Computed values

r2SCAN+D3(BJ) predicts that ordered W$_{0.5}$Mo$_{0.5}$O$_2$ (Cm, #8) (remark: without LO-TO splitting) has a highest-frequency Γ mode without LO–TO splitting of 738 cm^-1.
r2SCAN+D3(BJ) gives ordered ZrGe$_{0.5}$Si$_{0.5}$O$_4$ (I$\bar{4}$, #82) an electron effective mass m* of 2.38 m_0.
PBE predicts that a neutral vacancy on the nitrogen sublattice (site 4 of 8) in ordered Si$_{0.5}$Ge$_{2.5}$N$_4$ (Pm, #6) (simulation box of 28 atoms) (remark: doubtful) has a net magnetic moment of the simulation cell (spin only) of 0.279 Bohr magnetons and a highest spin magnetic moment among all atomic sites of 0.072 Bohr magnetons.
PBEsol gives the ordered Ge$_{0.25}$Si$_{0.75}$(11$\bar{2}$0) surface (R3m, #160) (3.9 Å film with H-terminated surfaces) an E$_{vac}$ − E$_{VBM}$ of 5.0 eV.